{"compound": "the aqueous half-reaction [WO2F(OH)(H2O)2] + e⁻ ⇌ [WOF(OH)3]⁻ + H2O", "method": "LC-ωPBE-D3(BJ)/SMD//B3LYP-D4 with no outer waters and a literature proton hydration energy", "remark": "the same calculation in ωB97M-V/SMD missed its lab check; the method's mean absolute error on like measurements is 0.44 V", "standard electrode potential vs SHE [V]": -0.47}
{"compound": "gaseous ZnEt2(OH2)", "system": "name: aquadiethylzinc", "method": "binary-encounter-Bethe (BEB) theory on G0W0 levels//ωB97X-D3(BJ)", "remark": "not checked against measurements", "total electron-impact ionization cross section at 70 eV [Å²]": 18.1, "total electron-impact ionization cross section at 100 eV [Å²]": 17.9, "total electron-impact ionization cross section at 200 eV [Å²]": 14.8, "total electron-impact ionization cross section at 500 eV [Å²]": 9.15, "total electron-impact ionization cross section at 1000 eV [Å²]": 5.72}
{"compound": "GaAs(110)-supported Sn_2 cluster (bare support)", "system": "lowest-energy 2D structure, lying flat", "method": "r²SCAN+rVV10", "minimum intra-cluster Sn-Sn bond length [Å]": 2.87, "d_min to surface As [Å]": 2.77, "Bader charge transfer from the cluster to the support (positive when the cluster loses electrons) [e]": 0.38, "total Hirshfeld spin moment of the cluster [Bohr magnetons]": 0.0, "adhesion energy relative to the free cluster frozen in its supported geometry (positive = bound) [eV]": 3.22}
{"compound": "adsorbate-free Ru(0001)", "system": "band of the antisymmetric Ti-Cl stretch of Cl bonded to Ru and Ti (one mode per cell) at the reacting site after the step TiCl4 → TiCl3* + Cl*, 1.0 nm² surface cell", "method": "rev-vdW-DF2", "remark": "such values missed their lab check in r2SCAN+rVV10; the product may have lower forms", "wave number (harmonic) [cm^-1]": 345}
{"compound": "hydroxylated α-cristobalite SiO2(101) (single silanols, 4.9 OH/nm²)", "system": "band of the O-H stretch of weakly hydrogen-bonded OH bonded to Si (the 3rd highest in wavenumber of 3 such; one mode per cell) at the reacting site after the step Hf-O-H* + ZrCl4 → Hf-O-ZrCl3* + HCl (earlier: HfCl4 binds at O-H and loses Cl as HCl, then H2O replaces the grafted group's Cl with OH, releasing HCl (three times)), 1.6 nm² surface cell", "method": "PBEsol", "remark": "the product may have lower forms", "avg. bond length (stretching bonds) [Å]": 0.988}
{"compound": "bixbyite In2O3", "space_group": "Ia-3, no. 206", "system": "Ga(In)–C(O) pair, charge +2, C1 symmetry, local vibrational mode: the 2nd highest of 3 found about its light atoms", "method": "HSE06 at r²SCAN's lattice", "remark": "its lab check passed, but had no case like this", "wave number within the harmonic approximation [cm^-1]": 1438}
{"compound": "4H-SiC", "space_group": "P63mc", "system": "O on C's site next to Ti on Si's site, in its lowest form at each charge", "method": "HSE06", "remark": "not checked against measurements", "defect relaxation volume in charge state +2 at EF = E_VBM [Å^3]": 2.6, "trace of the relaxation volume tensor for q = +2, EF at the CBM [Å^3]": 3.3, "rate of change of the formation energy with equibiaxial tensile strain in (001), charge +2, Fermi level at the top of the valence band [meV/%]": -196, "strain derivative of the defect formation energy for uniaxial stress along [100] (tensile strain positive), charge state +2, EF at the VBM, minimum over defect orientations [meV/%]": -99, "strain coefficient of the formation energy (tension positive) for uniaxial loading along [100] with free lateral relaxation, most positive over orientations, charge +2, Fermi level at EV [meV/%]": -35}
{"compound": "monoclinic ZrO2", "space_group": "P2_1/c, no. 14", "system": "point defect Ga(Zr), total magnetic moment 2 μB for q = +1 and 1 μB for q = 0, metastable configuration at q = +1", "method": "HISS", "remark": "the same atoms are lower as another defect", "mass-weighted atomic displacement between the relaxed +1 and 0 charge states [amu^½ Å]": 2.83, "peak atomic displacement for the +1/0 charge-state pair [Å]": 0.17}
{"compound": "bare Ta(110)", "system": "surface Ta atom (bonded to 10 Ta, and to O of the adsorbate; 0.1 Å above the adsorbate-free surface's top heavy atom; one of 2 alike) beside intact adsorbed EtOH, coverage 0.81 per nm²", "method": "r²SCAN on r²SCAN+rVV10 geometries", "remark": "at best metastable, as a reacted form is lower", "ground-state partial charge on Ta from Bader analysis [e]": 0.07, "QTAIM charge of Ta in the presence of the core hole, including the hole's charge [e]": -0.63}
{"compound": "a single Ag adatom on Au(100)", "method": "r²SCAN+rVV10", "remark": "this method missed its lab check on metal adatoms", "ΔE_ads from the free atom (negative = exothermic) [eV]": -2.921}
{"compound": "amorphous indium gallium oxide with an atomic In:Ga ratio of 1:2", "system": "O atom (bonded to 3 Ga; 3.90 Å from the defect) at interstitial H (charge -1; as a hydroxyl; nearest metals Ga at 2.4 Å, In at 2.7 Å, Ga at 2.8 Å, Ga at 3.1 Å and Ga at 3.2 Å)", "method": "LAK on r²SCAN geometries", "remark": "such values missed their lab check; a learned potential made the glass; metals trap two of the electrons, and in HSE06 such forms are almost never as stable as charge +1; includes a lasting rearrangement of the glass", "¹⁷O quadrupole coupling constant (C_Q) [MHz]": 3.43}
{"compound": "clean Ge(100)-p(2×2) buckled-dimer surface after addition of 9.4 F atoms per nm²", "system": "recoil ejection of F from the surface, outermost F atom with 1 F-Ge bond to the surface, recoil along the outward surface normal, 1.28 nm² cell, 0 K", "method": "PBEsol on r²SCAN geometries", "remark": "the same calculation in r2SCAN missed its lab check on differences between elements' cohesive energies", "vertical dissociation energy for removing a neutral fluorine atom at fixed geometry [eV]": 5.25}
{"compound": "homogeneous gas-phase protolytic reaction between BBr3 and (CH3)3CNH2 producing BBr2NHC(CH3)3 and HBr", "method": "PW6B95-D3(BJ)//ωB97X-D3(BJ)", "remark": "the same calculation in ωB97M-V missed its lab check on activation energies", "298 K activation enthalpy for the singlet channel measured from the separated-reactant asymptote [kJ mol⁻¹]": -13.7}
{"compound": "gas-phase metathesis of IrCl3 with SiH3N(CH3)2 to form Ir(N(CH3)2)Cl2 and SiH3Cl", "method": "ωB97X-D3(BJ)", "internuclear separation of the reacting Ir–Cl bond in the first reactant [Å]": 2.18, "Mayer bond order in reactant 1 of the Ir–Cl bond involved in the reaction": 1.14, "q_Hirshfeld(Ir) in the first reactant [e]": 0.28, "r(Si-N) for the reacting bond of reactant 2 [Å]": 1.72, "Mayer bond order of the second reactant's reacting silicon–nitrogen bond": 1.11, "Hirshfeld partial charge on the Si atom of the second reactant [e]": 0.34}
{"compound": "HF-mediated cleavage of the Si–N bond in the Si-rich SiN_x cluster Si(SiH3)3–NHSiH3 in aqueous solution", "system": "plus 3 explicit H2O, etchant conc. 1 M, proceeding associatively", "method": "ωB97M-V/SMD//B3LYP-D4", "remark": "this method missed its lab check; the change with temperature is unreliable; ωB97M-V's Si-N barriers are far below those from measured etch rates", "free energy of activation ΔG_act (80 °C, max. rise from reactants or any prior minimum) [kJ mol⁻¹]": 66.9, "log10 k (Eyring, per bond, k in s⁻¹, 80 °C, 1 M etchant)": 3.0}
{"compound": "CHF3/Pd(111), clean surface", "system": "molecular adsorption, coverage 0.95 nm⁻²", "method": "r²SCAN+rVV10", "d_min(H_ads···Pd_surf), nonbonded [Å]": 2.58, "maximum change in C–H bond length upon adsorption [Å]": 0.007, "maximum change in C–F bond length upon adsorption [Å]": -0.007}